Ir(111) surface with a 1/4 ML (2×2) oxygen overlayer in fcc hollow sites, B atom (bonded to 3 F, and to O of the surface) of intact adsorbed BF3, adsorbed at an areal density of 0.98/nm² by PBEsol ΔSCF on r2SCAN+rVV10 geometries (remark: not checked against measurements; a bond of the surface opens) → B 1s chemical shift from boron bonded to 3 F in the free BF₃ molecule, vacuum-referenced by adding the adsorbate-free surface's work function -4.61 eV
hydroxylated α-Al₂O₃(0001) (15.3 bridging OH/nm²), B atom (in B2H5; bonded to 4 H and B) of the adsorbed product of the step O-H* + B2H6 → O-B2H5* + H2, adsorbed at an areal density of 0.73/nm² by HSE06 ΔSCF on r2SCAN+rVV10 geometries (remark: not checked against measurements; the product may have lower forms) → B 1s core-electron binding energy shift (ΔCEBE) relative to B bound to 4 H and B in an isolated B₂H₆ molecule -2.79 eV